Calculated properties

At the DFT (LDA) level, a neutral rubidium monovacancy (V_Rb) in Rb2PbTe2 [Ibam, #72] (30-atom cell) (remark: doubtful: the moment doesn't fit the electron count, so bands are partly filled on this k-mesh) shows a total spin moment per cell of 0.690 μB and a largest local spin magnetic moment μ_spin of 0.126 μB.
At the SevenNet-l3i5 (machine-learned potential) level, CsZn2BO3Cl2 [R32, #155] shows an isotropic shear modulus μ (Hill approximation) of 11.12 GPa, a VRH-averaged elastic modulus E of 28.81 GPa, an elastic stiffness c11 of 74.86 GPa, an elastic stiffness c12 of 30.32 GPa, an elastic stiffness c13 of 12.67 GPa and an elastic stiffness c33 of 16.39 GPa.
At the HISS level, BaMgS2 (010) [Pmmn, #59] (12.5 Å film) shows an E_vac − E_VBM of 5.53 eV.
At the HLE16 level, magnesium on the lithium site (Mg_Li) in Li2VGeO5 [P4/nmm, #129] (25% Mg) shows a total spin moment per cell of 3.001 μB and a largest local spin magnetic moment μ_spin of 1.813 μB.
At the DFT-r2SCAN level, CrP2 (100) [C2/m, #12] (10.6 Å film) shows an E_vac − EF of 4.68 eV.
According to DFT-PBEsol, a neutral palladium monovacancy (V_Pd) (site 2 of 5) in MnPd14Ag [P4/mmm, #123] (32-atom cell, from the pure elements) has an E_f of 1.38 eV.
According to DFT-PBEsol, Y2TeS (11-20) [R3m, #160] (7.9 Å film) has a surface energy σ of 1.11 J/m².
According to DFT-PBEsol, Cu4CoSi2S7 [C2] (remark: not the ground state) has a ΔEf of -0.47 eV per atom.
At the SOGGA level, W substituting for Hf in HfO2 [P42/nmc] (12.5% W) shows a total spin moment per cell of 2 μB and a largest local spin magnetic moment μ_spin of 1.508 μB.
According to DFT-PBEsol, neutral copper on the zinc site (Cu_Zn) in La4CuZn [P4/mmm, #123] (24-atom cell) has a D(E) averaged from about 0.4 eV below to about 0.4 eV above EF of 1.185 states/eV per atom.
According to r2SCAN+D3(BJ), TaNb4Ge3 [I4/mcm] has a D(E) averaged from about 0.4 eV below to about 0.4 eV above EF of 0.494 states/eV per atom.
According to DFT-r2SCAN, Co3Ni [Pmmn, #59] has a D(E) averaged from about 0.2 eV below to about 0.2 eV above EF of 0.594 states/eV per atom, a spin polarisation of the electronic states near the Fermi level of -59.78 % and a largest local spin magnetic moment μ_spin of 1.907 μB.
According to DFT-HSE06, Hg3Zn5FeSe9 [Cm, #8] (close pair) has a theoretical energy gap between occupied and unoccupied states of 0.809 eV, a total spin moment per cell of 8 μB and a largest local spin magnetic moment μ_spin of 3.591 μB.
According to DFT-r2SCAN, the (10-10) surface of Y3As2Bi [P-3m1] (7.2 Å film) has a theoretical Eg of 0.35 eV.
According to DFT (LDA), Cr8N [P42/mnm, #136] has a D(E) averaged from about 0.4 eV below to about 0.4 eV above EF of 1.024 states/eV per atom.
At the DFT-r2SCAN level, cobalt on the platinum site (Co_Pt) (site 1 of 3) in Sr2HfPt4Ge3 [C222, #21] (1 in 12) shows a D(E) averaged from about 0.4 eV below to about 0.4 eV above EF of 0.502 states/eV per atom, a spin polarisation of the electronic states near the Fermi level of 2.03 %, a total spin moment per cell of 1.644 μB and a largest local spin magnetic moment μ_spin of 1.524 μB.